Simulation summary

r²SCAN run on Ru (#194), ordered alloy formed by replacing 1 out of every 16 Ru atoms with Mg, neutral Ru15Mg cell of symmetry P-6m2, in tension along [0001], other stresses relaxed (remark: run without spin, though a magnetic state lies lower at the highest stress) finished: strain energy at 15% tensile strain = 274.3 meV/atom, strain energy at 17.5% tensile strain = 335.7 meV/atom, strain energy at 20% tensile strain = 394.7 meV/atom